Calculated properties

We ran DFT (PBE) on Cd₃HgS₂Se₂ (space group Pmm2) (remark: doubtful: the gap is so narrow that the bands may be inverted) and found that its conduction-band effective mass is 0.04 mₑ.